{"formula": "LaRh3Sn2", "sg": "P6/mmm, no. 191", "xc": "r²SCAN", "imaginary part of the interband dielectric function at 0.5 eV": 44, "imaginary part of the interband dielectric function at 0.75 eV": 39, "imaginary part of the interband dielectric function at 1 eV": 31, "imaginary part of the interband dielectric function at 1.25 eV": 23, "imaginary part of the interband dielectric function at 1.5 eV": 20, "imaginary part of the interband dielectric function at 2 eV": 14}